Computed values

Crystal & Symmetry & System & Method & Remark & Calculated energy band gap [eV] \\
\hline
monoclinic LiPS3 & C2/m, no. 12 & uniaxial strain ε = +2% along [010] & PBE & - & 1.8 \\
monoclinic GaAlIn4Y4N10 & Pm, no. 6 & - & HSEsol & - & 2.5 \\
cubic TiSiO4 & F-43m, no. 216 & strained +2.4% in shear between [110] and [001] & r²SCAN & - & 4.4 \\
trigonal AlGa2As3 & P3m1, no. 156 & constrained to the In2AlAs3 lattice & HSE06+D3(BJ) & - & 0.3 \\
tetragonal MgCaNH & I-4m2, no. 119 & - & PBE0@PBE & - & 3.3 \\
monoclinic SnGe3Se3Te & Pm, no. 6 & - & HSE06@PBE & - & 0.8 \\
orthorhombic NiTi5BSi2 & Amm2, no. 38 & - & PBEsol & - & 0.0 \\
nevskite (BiSe) & P-3m1 & -4.5% biaxial strain in the (0001) plane, other dimensions held & PBE+D3(BJ) & - & 0.0 \\
rhombohedral Cd2SeTe & R3m, no. 160 & - & PW91 & doubtful: the gap is so narrow that the bands may be crossed or inverted & 0.1 \\
Ti2N2O & Cmc21 & -1% uniaxial strain along [100] & HSE03 & - & 3.0 \\
Sr4ScNbSe8 & C2/m & at 4 GPa & AM05 & - & 0.0 \\
tetragonal WS3 & P4/nmm, no. 129 & at 2 gigapascals & PBE+D3(BJ) & - & 0.0 \\